Calculated properties

Q: What does DFT-r2SCAN give for Co2GeSi (P2_1)?
A: The number of 3p electrons per silicon atom in filled states is 2.8 and the occupied Si 3p band centre relative to E_F is -5.14 eV.

Q: What does r2SCAN+rVV10 give for BaCs2S4Th (P2/m)?
A: The shear elastic modulus is 20.0 GPa, the tensile modulus is 50.9 GPa, the Poisson coefficient is 0.27, the theoretical density is 4.69 g cm⁻³, the bulk modulus B is 37.4 GPa and the elastic anisotropy (universal index) is 0.55.

Task: estimate the r2SCAN+U result for LiPu4F10 (P-1).
Answer: magnetization M 1.53 μ_B/atom

Task: estimate the DFT-r2SCAN result for Hf2Ni2Ti (Immm).
Answer: size of the Ti NMR quadrupolar coupling C_Q 12.3 MHz, maximum titanium nuclear quadrupole resonance (NQR) frequency 2.62 MHz, V_zz(Ni) 6.71 ×10²¹ V/m², EFG asymmetry parameter η at the Ni site 0.36, size of the Ni NMR quadrupolar coupling C_Q 26.3 MHz and maximum nickel nuclear quadrupole resonance (NQR) frequency 13.4 MHz

Q: What does DFT-r2SCAN give for PaRuZn2 (P2_1/m)?
A: The Pa–Ru nearest-neighbor distance is 2.36 angstrom and the shortest Zn–Zn bond length is 2.58 angstrom.

Q: What does DFT-r2SCAN give for AuIn2La3MgPt2 (Amm2)?
A: The V_zz(Mg) is 0.67 ×10²¹ V/m², the EFG asymmetry parameter η at the Mg site is 0.46, the size of the Mg NMR quadrupolar coupling C_Q is 3.20 MHz, the maximum magnesium nuclear quadrupole resonance (NQR) frequency is 0.925 MHz, the V_zz(In) is -4.18 ×10²¹ V/m² and the EFG asymmetry parameter η at the In site is 0.13.

Q: What does r2SCAN+rVV10 give for RbSbTe3Zn (Cmcm)?
A: The intraband plasma frequency is 0.66 eV, the rms band velocity at the Fermi level is 4.40 ×10⁵ m/s, the λ × ρ_0 is 556 ×10⁻¹⁶ Ω m², the smallest intraband plasma frequency is 0.21 eV, the largest principal plasma frequency is 1.06 eV and the product of resistivity and electron mean free path along the most favourable axis is 227 ×10⁻¹⁶ Ω m².

Q: What does DFT-r2SCAN give for Hf2N2Te (P-3m1)?
A: The Hf–N nearest-neighbor distance is 2.15 angstrom and the Hf–Te nearest-neighbor distance is 3.09 angstrom.

Q: What does DFT-r2SCAN give for FeCoIr3 (R3m)?
A: The CIE 1976 lightness is 88, the CIE a* is 1, the CIELAB b* is 4 and the C* is 4.

Task: estimate the r2SCAN+rVV10 result for Nb2SiTe4 (P-1).
Answer: hole DOS mass m_dh 1.6 m₀, VB effective density of states at 300 K 4.9e+19 per cm³ and valence-band separation E_v1 − E_v2 0.67 eV

Task: estimate the DFT-r2SCAN result for GePS2Y4 (P2/m).
Answer: interband contribution to ε_2 at 3 eV 7.5 and interband contribution to ε_2 at 5 eV 6.8

Q: What does r2SCAN+rVV10 give for C21H14ClFO2 (P-1)?
A: The V_zz(Cl) is 34.7 ×10²¹ V/m², the EFG asymmetry parameter η at the Cl site is 0.17, the size of the Cl NMR quadrupolar coupling C_Q is 68.5 MHz, the maximum chlorine nuclear quadrupole resonance (NQR) frequency is 34.4 MHz, the V_zz(F) is 27.5 ×10²¹ V/m² and the EFG asymmetry parameter η at the F site is 0.20.